| Compound | Space group | Method | Result |
|---|---|---|---|
| VMo11 | Immm | r²SCAN | elastic modulus c44 102 GPa; elastic modulus c55 165 GPa; elastic modulus c66 101 GPa |
| CoIr4 | I4/m | r²SCAN | elastic modulus c11 565 GPa; elastic modulus c12 206 GPa; elastic modulus c13 232 GPa; elastic modulus c33 518 GPa; elastic modulus c44 239 GPa; elastic modulus c66 220 GPa |